First-principles data

According to RPBE//r²SCAN+rVV10, the etch step *Al + *OH + HF(g) + HF(g) → *Al-F + HF(g) + H2O(g) (HF turning OH into H2O, with a second HF as the proton's relay) on hydroxylated α-Al2O3(0001) surface (15.3 bridging OH/nm²) (surface unit cell of 1.37 nm²) (remark: not checked against measurements; a better way to the gas may need less; a surface atom is also pulled from its site) has a desorption energy of the two gaseous products together of 0.91 eV.
At the HSE06-D3(BJ)//r²SCAN+rVV10 level, the etch step (*Ge)GeF3 + HF(g) + HF(g) → *GeH + GeF4(g) + HF(g) (HF breaking the last Ge-Ge back bond, with a second HF as the proton's relay; once the site has reacted with 2 HF) on H-covered Ge(111) with one adatom bound to each topmost Ge (1.25 nm² supercell) (remark: not checked against measurements; a better way to the gas may need less; may include the relief of strain in an etched pit; other bonds change too; the product probably lies well above its usual form) shows a desorption energy E_des of both gas-phase products of 0.50 eV.
At the rev-vdW-DF2//r²SCAN+rVV10 level, the etch step *Zn + *OH + HF(g) + H2O(g) → *Zn-F + H2O(g) + H2O(g) (HF turning OH into H2O, with H2O as the proton's relay) on hydroxylated wurtzite ZnO(0001) slab with 5.6 bridging OH per square nanometre (1.08 nm² supercell) (remark: not checked against measurements; a better way to the gas may need less; other bonds change too; the polar slab has an unscreened field) shows a desorption energy E_des of both gas-phase products of 2.37 eV.